First-principles data

Task: estimate the DFT-r2SCAN result for orthorhombic PbGa₂O₄ (space group Ama2, no. 40).
Answer: net magnetic moment μ 0.00 Bohr magnetons per atom

Task: estimate the r²SCAN+rVV10 result for WIn31P32 (space group P-43m).
Answer: net magnetic moment μ 0.00 Bohr magnetons per atom

Q: What does r²SCAN+rVV10 give for monoclinic Ge₃TeSe₂ (space group Cm, no. 8)?
A: The net magnetic moment μ is 0.00 Bohr magnetons per atom.

Task: estimate the DFT-r2SCAN result for monoclinic HfZr₂O (space group C2/c, no. 15).
Answer: net magnetic moment μ 0.00 Bohr magnetons per atom

Q: What does DFT-r2SCAN give for tetragonal Ag₁₆BiMg₇O₃₂ (space group I4̄, no. 82)?
A: The net magnetic moment μ is 0.00 Bohr magnetons per atom.

Q: What does DFT-r2SCAN give for tetragonal Ca₂ZnN₂ (space group I4/mmm, no. 139)?
A: The net magnetic moment μ is 0.00 Bohr magnetons per atom.

Q: What does DFT-r2SCAN give for hexagonal Hf₂SnP (space group P6₃/mmc, no. 194)?
A: The net magnetic moment μ is 0.00 Bohr magnetons per atom.

Q: What does r²SCAN+rVV10 give for Mn2TaSe6 (space group R-3)?
A: The net magnetic moment μ is 0.78 Bohr magnetons per atom.

Q: What does DFT-r2SCAN give for cubic ThRhSb (space group F4̄3m, no. 216)?
A: The net magnetic moment μ is 0.00 Bohr magnetons per atom.

Q: What does r²SCAN+rVV10 give for trigonal Ba₃MgTa₂O₉ (space group P3̄m1, no. 164)?
A: The net magnetic moment μ is 0.00 Bohr magnetons per atom.

Q: What does r²SCAN+U give for LiMn3O(PO4)3 (space group P21/m)?
A: The net magnetic moment μ is 0.00 Bohr magnetons per atom.

Task: estimate the DFT-r2SCAN result for cubic NiPt(CN)₆ (space group Fm3̄m, no. 225).
Answer: net magnetic moment μ 0.00 Bohr magnetons per atom